First-principles data

crystal; symmetry; system; theory; remark; result
one Al atom on free-standing nanoporous graphene with a H-terminated one-ring pore (6 C atoms removed, 6 rim atoms each bonded to one H); -; -; r²SCAN+rVV10; this method missed its lab check; "binding energy at the most stable site, relative to the free atom (positive = bound) 1.33 eV; transition-state energy relative to the isolated atom, for passage through the sheet 0.21 eV; energy relative to bulk Al at its deepest site 2.40 eV; energy relative to bulk Al at the transition state for passing through 3.95 eV; ΔE_min (ref. adatom on pristine sheet) -0.26 eV; transition-state energy of through-layer migration, adatom on the pristine layer as reference 1.29 eV"
Y single atom + V_S(top) in free-standing 1H-MoS2 monolayer; -; -; RPBE on r²SCAN+rVV10 geometries; the same calculation in r2SCAN+rVV10 missed its lab check; "binding energy at the most stable site, relative to the free atom (positive = bound) 4.92 eV; transition-state energy relative to the isolated atom, for passage through the sheet 2.12 eV; ΔE_min (ref. adatom on pristine sheet) -3.12 eV; transition-state energy of through-layer migration, adatom on the pristine layer as reference 3.91 eV"
single Li atom on free-standing ML h-BN with an B-rich 5-7 tilt grain boundary (B-B bonds, misorientation 21.8°); -; -; HSE06+rVV10 on r²SCAN+rVV10 geometries; the same calculation in r2SCAN+rVV10 missed its lab check; "binding energy at the most stable site, relative to the free atom (positive = bound) 0.80 eV; transition-state energy relative to the isolated atom, for passage through the sheet 1.79 eV; ΔE_min (ref. adatom on pristine sheet) -0.66 eV; transition-state energy of through-layer migration, adatom on the pristine layer as reference 1.93 eV"
one Na atom on free-standing monolayer 1H-MoS2 with Re in place of one Mo; -; -; RPBE on r²SCAN+rVV10 geometries; the same calculation in r2SCAN+rVV10 missed its lab check; "binding energy at the most stable site, relative to the free atom (positive = bound) 1.13 eV; transition-state energy relative to the isolated atom, for passage through the sheet 6.25 eV; ΔE_min (ref. adatom on pristine sheet) -0.26 eV; transition-state energy of through-layer migration, adatom on the pristine layer as reference 7.12 eV"
one Ru adatom on free-standing monolayer 1T-PtSe2 with one Pt vacancy; -; -; rev-vdW-DF2 on r²SCAN+rVV10 geometries; "the same calculation in r2SCAN+rVV10 missed its lab check; a much deeper state that heals the lattice may be missing; a lower state that displaces an atom of the sheet isn't counted"; "binding energy at the most stable site, relative to the free atom (positive = bound) 6.51 eV; ΔE_min (ref. adatom on pristine sheet) -3.00 eV"
one gold atom on an unsupported 1H-NbS2 monolayer with a pair of sulfur vacancies stacked directly above one another in the two faces; -; -; rev-vdW-DF2; the same calculation in r2SCAN+rVV10 missed its lab check; "binding energy at the most stable site, relative to the free atom (positive = bound) 4.03 eV; transition-state energy relative to the isolated atom, for passage through the sheet -2.67 eV; energy relative to bulk Au at its deepest site -0.66 eV; energy relative to bulk Au at the transition state for passing through 0.70 eV; ΔE_min (ref. adatom on pristine sheet) -2.02 eV; transition-state energy of through-layer migration, adatom on the pristine layer as reference -0.66 eV"
Mo; Im-3m; Al-Al pair (Al on Mo's site), 108-site supercell, 3.15 Å apart, on lattice sites 3.15 Å apart, sharing 4 host neighbours; r²SCAN; this method missed its lab check on indium's pairs in Cu and Ag; E_bind (> 0 attractive, < 0 repulsive) -0.237 eV
Al; Fm-3m; Cu-H pair (Cu on Al's site and interstitial H), 108-site supercell, 4.40 Å apart, sharing 1 host neighbour, H beside 4 Al; r²SCAN; not checked against measurements; E_bind (> 0 attractive, < 0 repulsive) 0.016 eV
cubic copper; Fm-3m, No. 225; substitutional-interstitial Ag-H pair (Ag on the Cu site), separated by 2.05 Å, 4 host atoms adjacent to both, 5 Cu around H, 108-site supercell; r²SCAN; not checked against measurements; E_bind (> 0 attractive, < 0 repulsive) -0.106 eV
single Cr atom on suspended single-layer 1T-PtSe2 with one V_Se in the top face; -; -; r²SCAN+rVV10; "this method missed its lab check; a lower state that displaces an atom of the sheet isn't counted"; "binding energy at the most stable site, relative to the free atom (positive = bound) 3.59 eV; energy relative to bulk Cr at its deepest site 0.15 eV; ΔE_min (ref. adatom on pristine sheet) -1.91 eV"
one Rh atom on free-standing pristine monolayer h-BN, at 6% biaxial tension; -; -; HSE06+rVV10 on r²SCAN+rVV10 geometries; the same calculation in r2SCAN+rVV10 missed its lab check; "binding energy at the most stable site, relative to the free atom (positive = bound) 1.39 eV; transition-state energy relative to the isolated atom, for passage through the sheet 2.06 eV"
one W atom on a free-standing 1H-WS2 monolayer with an S tetravacancy, two adjacent sites vacant in both the top and bottom faces; -; -; r²SCAN+rVV10; this method missed its lab check; "binding energy at the most stable site, relative to the free atom (positive = bound) 5.73 eV; transition-state energy relative to the isolated atom, for passage through the sheet -3.66 eV; energy relative to bulk W at its deepest site 2.63 eV; energy relative to bulk W at the transition state for passing through 4.70 eV; ΔE_min (ref. adatom on pristine sheet) -4.30 eV; transition-state energy of through-layer migration, adatom on the pristine layer as reference -2.24 eV"
one Ti atom on free-standing monolayer 1T-ZrS2 with one S vacancy in the upper face; -; -; r²SCAN+rVV10; "this method missed its lab check; a lower state that displaces an atom of the sheet isn't counted; a site away from the opening is lower"; "binding energy at the most stable site, relative to the free atom (positive = bound) 4.77 eV; energy relative to bulk Ti at its deepest site 0.10 eV; ΔE_min (ref. adatom on pristine sheet) -0.18 eV"
Pb adatom on porous free-standing graphene lacking one six-atom ring, with 6 in-plane N atoms taking the place of the rim atoms; -; -; RPBE on r²SCAN+rVV10 geometries; the same calculation in r2SCAN+rVV10 missed its lab check; "binding energy at the most stable site, relative to the free atom (positive = bound) 3.98 eV; ΔE_min (ref. adatom on pristine sheet) -4.01 eV"
one iridium atom on an unsupported InSe monolayer with one selenium vacancy on the upper side; -; -; HSE06+rVV10 on r²SCAN+rVV10 geometries; the same calculation in r2SCAN+rVV10 missed its lab check; "binding energy at the most stable site, relative to the free atom (positive = bound) 7.10 eV; transition-state energy relative to the isolated atom, for passage through the sheet -3.60 eV"
one Au atom on free-standing graphene with a divacancy whose 4 rim atoms are replaced by N and O in turn; -; -; rev-vdW-DF2 on r²SCAN+rVV10 geometries; the same calculation in r2SCAN+rVV10 missed its lab check; "binding energy at the most stable site, relative to the free atom (positive = bound) 0.80 eV; transition-state energy relative to the isolated atom, for passage through the sheet 0.20 eV; ΔE_min (ref. adatom on pristine sheet) -0.43 eV; transition-state energy of through-layer migration, adatom on the pristine layer as reference 0.58 eV"
one V atom on free-standing monolayer 1H-MoS2 with two S vacancies, one in each face and as close as they can be; -; -; r²SCAN+rVV10; this method missed its lab check; "binding energy at the most stable site, relative to the free atom (positive = bound) 3.82 eV; transition-state energy relative to the isolated atom, for passage through the sheet -1.15 eV; energy relative to bulk V at its deepest site 1.09 eV; energy relative to bulk V at the transition state for passing through 3.76 eV; ΔE_min (ref. adatom on pristine sheet) -1.39 eV; transition-state energy of through-layer migration, adatom on the pristine layer as reference 1.29 eV"
one Y atom on free-standing graphene with a divacancy whose 4 rim atoms are replaced by O; -; -; r²SCAN+rVV10; this method missed its lab check; "binding energy at the most stable site, relative to the free atom (positive = bound) 4.96 eV; transition-state energy relative to the isolated atom, for passage through the sheet -3.21 eV; energy relative to bulk Y at its deepest site -0.63 eV; energy relative to bulk Y at the transition state for passing through 1.13 eV; ΔE_min (ref. adatom on pristine sheet) -3.21 eV; transition-state energy of through-layer migration, adatom on the pristine layer as reference -1.46 eV"
individual V atom on a free-standing 1H-WSe2 membrane with a single-atom W vacancy; -; -; HSE06+rVV10 on r²SCAN+rVV10 geometries; the same calculation in r2SCAN+rVV10 missed its lab check; "binding energy at the most stable site, relative to the free atom (positive = bound) 10.43 eV; transition-state energy relative to the isolated atom, for passage through the sheet -4.75 eV; ΔE_min (ref. adatom on pristine sheet) -9.22 eV; transition-state energy of through-layer migration, adatom on the pristine layer as reference -3.54 eV"
one Sn atom on free-standing monolayer 1H-WS2 with two neighbouring S vacancies in the upper face; -; -; RPBE on r²SCAN+rVV10 geometries; the same calculation in r2SCAN+rVV10 missed its lab check; "binding energy at the most stable site, relative to the free atom (positive = bound) 2.20 eV; transition-state energy relative to the isolated atom, for passage through the sheet 3.38 eV; ΔE_min (ref. adatom on pristine sheet) -1.73 eV; transition-state energy of through-layer migration, adatom on the pristine layer as reference 3.85 eV"
one In atom on free-standing monolayer 1T-HfS2 with one S vacancy in the upper face; -; -; RPBE on r²SCAN+rVV10 geometries; the same calculation in r2SCAN+rVV10 missed its lab check; "binding energy at the most stable site, relative to the free atom (positive = bound) 1.75 eV; transition-state energy relative to the isolated atom, for passage through the sheet 2.04 eV; ΔE_min (ref. adatom on pristine sheet) 0.01 eV; transition-state energy of through-layer migration, adatom on the pristine layer as reference 3.81 eV"
one Na atom on substrate-free monolayer 1H-WS2 with an isolated O_S point defect in the top S sublayer; -; -; rev-vdW-DF2 on r²SCAN+rVV10 geometries; the same calculation in r2SCAN+rVV10 missed its lab check; "binding energy at the most stable site, relative to the free atom (positive = bound) 1.11 eV; transition-state energy relative to the isolated atom, for passage through the sheet 7.25 eV; ΔE_min (ref. adatom on pristine sheet) -0.36 eV; transition-state energy of through-layer migration, adatom on the pristine layer as reference 8.01 eV"
single Ni atom on suspended monolayer h-BN with a six-atom nanopore (one ring missing); -; -; r²SCAN+rVV10; this method missed its lab check; "binding energy at the most stable site, relative to the free atom (positive = bound) 5.04 eV; energy relative to bulk Ni at its deepest site -0.19 eV; ΔE_min (ref. adatom on pristine sheet) -4.38 eV"
one Co atom on free-standing monolayer h-BN with a single B vacancy, at 6% biaxial tension; -; -; HSE06+rVV10 on r²SCAN+rVV10 geometries; the same calculation in r2SCAN+rVV10 missed its lab check; "binding energy at the most stable site, relative to the free atom (positive = bound) 8.54 eV; ΔE_min (ref. adatom on pristine sheet) -8.08 eV"